- Ag₃AsS₄ (silver thioarsenate) (Pmn2₁), Se at the S position (Se_S) (site 1 of 3), 1 out of 16: r2SCAN+D4 substitutional energy 0.24 eV